Simulation summary

CCHCO* → CHC* + CO* on CH3C-precovered Ir(111) (4.8 CH3C/nm²), 1.03 nm² cell by optB88-vdW//rev-vdW-DF2 (remark: not checked against measurements) => surface reaction energy ΔE, each adsorbate in its own cell -0.02 eV
reaction cyclo[C(CHCH3)CHCHCHCHCH]* → cyclo[C(CHCH2)CHCHCHCHCH]* + H* on Ru(0001) precovered with 2.0 CN per nm², 1.02 nm² cell by optB88-vdW//rev-vdW-DF2 (remark: not checked against measurements) => surface reaction energy ΔE, each adsorbate in its own cell -0.18 eV
PF* dissociation to F* and P* on Ru/Si-terminated RuSi(110) (CsCl structure) by optB88-vdW//rev-vdW-DF2 (remark: not checked against measurements) => surface reaction energy ΔE, each adsorbate in its own cell -0.65 eV
bare molybdenum(110), reaction MoOCl4 → MoOCl3* + Cl* at a full inhibitor layer of pyridine (bound by pyridine → C5H4N* + ½ H2; 4.6 per nm²), less one molecule per cell,, 1.54 nm² cell by rev-vdW-DF2//r2SCAN+rVV10 (remark: not checked against measurements; the inhibitors move aside, over an unknown barrier) => reaction energy from the separated reactants to the adsorbed products -3.25 eV
a-Si3N4 with an areal density of 4.3 per nm² for NH2 and 4.3 per nm² for NH, reaction N-H* + AlMe2(OiPr) → N-AlMe(OiPr)* + CH4 (AlMe2(OiPr) = isopropoxodimethylaluminium), 1.16 nm² cell by HSE06-D3(BJ)//r2SCAN+rVV10 (remark: not checked against measurements; its edge-sharing tetrahedra may be unusually reactive; one patch of a glass that a learned potential made; the slab has a lower form) => reaction energy from the separated reactants to the adsorbed products -2.57 eV, ΔE_rxn (separated reactants → separated products) -2.41 eV, E_des of the gaseous product 0.16 eV
amorphous SiO2 with 4.1 OH per nm², reaction O-H* + (O)2ZrCl2* → (O)3ZrCl* + HCl (later ligand exchange; following O-H* + ZrCl4 → O-ZrCl3* + HCl and then O-H* + O-ZrCl3* → (O)2ZrCl2* + HCl; the grafted Zr is bonded to two O and one OH of the surface), 1.45 nm² cell by r2SCAN+rVV10 (remark: not checked against measurements; one patch of a glass that a learned potential made) => E_rxn to fully separated products 1.32 eV, ΔE_rxn (adsorbed products, before desorption) 0.70 eV, desorption energy of the gas-phase product 0.62 eV
decomposition of surface-bound COH to surface-bound CO and hydrogen adatom on W(110) by optB88-vdW//rev-vdW-DF2 (remark: not checked against measurements) => surface reaction energy ΔE, each adsorbate in its own cell -0.70 eV
clean C54-TiSi2(001) surface, reaction HfCl4 → HfCl3* + Cl* at a full inhibitor layer of acetylacetone (enol) (bound by Hacac → C5H7O2* + H*; 2.6 per nm²), less one molecule per cell,, 1.57 nm² cell by r2SCAN+rVV10 (remark: not checked against measurements; the slab has a lower form) => reaction energy from the separated reactants to the adsorbed products -2.74 eV
decomposition of surface-bound CF3C(O)O to surface-bound CF3CO and oxygen adatom on Rh(211) by rev-vdW-DF2 (remark: not checked against measurements) => surface reaction energy ΔE, each adsorbate in its own cell 0.24 eV
CNH2* → NH2* + C* on the Si-terminated (011) surface of MnP-type RhSi (b < a < c) by RPBE//rev-vdW-DF2 (remark: not checked against measurements) => surface reaction energy ΔE, each adsorbate in its own cell -0.03 eV
the reaction OCHC(O)O* → OC(O)CO* + H* on Cu(111) by rev-vdW-DF2 (remark: not checked against measurements) => surface reaction energy ΔE, each adsorbate in its own cell 0.66 eV